{"formula": "elementary step Si(CH3)2* → SiCH3* + CH3* over Al/Cu-terminated CuAl2(101) (θ phase)", "xc": "rev-vdW-DF2", "remark": "not checked against measurements", "reaction energy E_rxn, non-interacting separate adsorbates [eV]": 0.18}
{"formula": "I loss from adsorbed AlI3 to give AlI2* and I* on the Al/Sc termination of Al3Sc(111) after preadsorption of 7.7 Br atoms nm⁻²", "case": "supercell area of 1.16 nm²", "xc": "optB88-vdW//rev-vdW-DF2", "remark": "the same calculation in rev-vdW-DF2 missed its lab check on clean surfaces' barriers", "Ea from the adsorbed reactant [eV]": 1.53, "Ea,app (from the gas-phase reactant) [eV]": 0.68}
{"formula": "P diffusion along the coincidence interface of Ru(0001) with Si-terminated 3C-SiC(111)", "case": "4:3 coincidence cell, rotation angle 30°, SiC strained by 1.4% and 1.4%", "xc": "PBEsol", "remark": "the same calculation in r2SCAN missed its lab check; an idealized interface", "segregation energy relative to the most stable site in bulk Ru (negative = favourable) [eV]": -0.74}
{"formula": "AlF2I adsorbed on Al-terminated Ni2Al3(10-11)", "xc": "RPBE//rev-vdW-DF2", "remark": "the same calculation in rev-vdW-DF2 missed its lab check", "energy of adsorption (negative = exothermic) [eV]": -2.03, "formation energy taking Al(s), HF(g), HI(g) and H2(g) as the reference states [eV]": -5.26}
{"formula": "alpha-aluminum oxide", "sg": "R-3c", "case": "Hf–Si defect pair (Hf_{Al}–Si_{Al}), charge -1, spin 1/2, about C3 symmetry, nucleus: Hf with 6 O at 1.99 to 2.22 Å, part of the defect, 2.66 Å from the atom with the most spin", "xc": "PBEsol on HSE06 geometries", "remark": "this charge is never the stable one", "Voronoi atomic spin population ρ [electrons]": 0.051}
{"formula": "P21/c Hf0.5Zr0.5O2 with 3.12% of the cations replaced by Zn, charge-balanced by O vacancies at 1.56% site concentration", "case": "+2% biaxial strain relative to the polar phase's (111) plane, lowest-energy orientation for this phase, one Zr16Hf15ZnO63 SQS cell", "xc": "r²SCAN+rVV10", "density (ρ) [g/cm³]": 8.053, "effective polar phonon frequency [cm⁻¹]": 336}
{"formula": "MgZnO2", "sg": "Pmc21", "case": "interstitial Ni, an ordered alloy", "xc": "HSE06", "distance between Ni and its nearest neighbor O in the +2 charge state [angstrom]": 2.06, "distance between Ni and its nearest neighbor O in the +1 charge state [angstrom]": 1.82, "distance between Ni and its nearest neighbor O in the 0 charge state [angstrom]": 1.83}
{"formula": "dissociation of adsorbed Al(CH3)2 into adsorbed Al(CH3) and CH3 on the Al-terminated NiAl(100) surface", "xc": "RPBE//rev-vdW-DF2", "Ea from the adsorbed reactant [eV]": 0.07}